Calculated properties

| compound | symmetry | method | V/N [Å3/atom] |
|---|---|---|---|
| tetragonal Pd2PtZn | P4/mmm, no. 123 | r2SCAN | 14.5 |
| monoclinic Sr3AlSn3 | C2/m, no. 12 | r2SCAN | 31.9 |
| RhZn5 | Cmmm | r2SCAN | 13.6 |
| tetragonal NbPd6Bi | P4/mmm, no. 123 | r2SCAN | 16.3 |
| triclinic C15H11NO2 | P-1, no. 2 | r2SCAN+rVV10 | 9.4 |
| LaHfCu | P4/nmm | r2SCAN | 23.1 |
| rhombohedral Cs2MnZr3O8 | R3m, no. 160 | r2SCAN+U | 18.8 |
| TaNb6Au | Amm2 | r2SCAN | 17.9 |
| tetragonal BaPd2In2Ga | P4/mmm, no. 123 | r2SCAN | 24.4 |
| full-Heusler Rh2MnSi | - | r2SCAN | 13.2 |
| cubic Cs2NaCdF6 | Fm-3m, no. 225 | r2SCAN | 17.7 |
| monoclinic CaBi3Ru4O14 | C2, no. 5 | r2SCAN | 12.4 |